DFT results

DFT (PBEsol) gives monoclinic K$_3$Na$_3$O$_2$S [#8] (remark: doubtful) an average high-frequency dielectric constant of 3.502 and a direction-averaged n(0) of 1.871.

DFT (LDA) gives monoclinic Ca4PBiBr2 [P2/m, no. 10] (remark: doubtful) an average high-frequency dielectric constant of 7.399 and a direction-averaged n(0) of 2.720.

DFT (PBEsol) predicts that Cs3RbCu2P2 [Pm] (-3.6% biaxial strain in the (100) plane, other dimensions held) (remark: doubtful) has an average high-frequency dielectric constant of 7.680 and a direction-averaged n(0) of 2.771.

AK13 gives Ca4Po3Te [Pm-3m] (+3.6% biaxial strain in the (001) plane) an average high-frequency dielectric constant of 5.835 and a direction-averaged n(0) of 2.416.